r2SCAN+U gives MnZrF$_{6}$ (space group Imma, no. 74) a largest local moment of 4.14 μ_B, a magnetic polarization J of 0.00 T and a ferromagnetic stabilization energy relative to the lowest competing magnetic order of -10 meV per magnetic atom. HSE06 hybrid DFT predicts that Sr3GeO5 (space group P4/ncc) has a computed energy band gap of 4.59 eV. HSE06 hybrid DFT predicts that TcO(SO$_{4}$) (space group C2/c, no. 15) has a computed energy band gap of 2.05 eV. r2SCAN+rVV10 predicts that RbLuTe$_{2}$ (space group R$\bar{3}$m, no. 166) has a ΔE$_{f}$ of -1.57 eV per atom. r2SCAN+rVV10 gives HgSnTeO6 (space group P42nm) a ρ of 7.93 g/cm³, an E$_{coh}$ of 3.82 eV per atom and a N(E$_{F}$) of 0.03 per eV per atom. DFT (PBE) gives InBF4 (space group I41/a) a ΔE$_{f}$ of -2.55 eV per atom. r2SCAN meta-GGA predicts that Na2BeB2O5 (space group Fdd2) has a ΔE$_{f}$ of -2.51 eV per atom. r2SCAN meta-GGA gives CsCl$_{2}$ (space group I4/mmm, no. 139) a ρ of 2.86 g/cm³, an energy above the convex hull of competing phases of 11 meV/atom and an E$_{coh}$ of 2.66 eV per atom.